Computed values

SnGe12Si (R3m, no. 160), pressure: 8 GPa; HSE; calculated band gap: 0.42 eV
Ca3Al2P4 (C2/c, no. 15); r2SCAN0; calculated band gap: 2.79 eV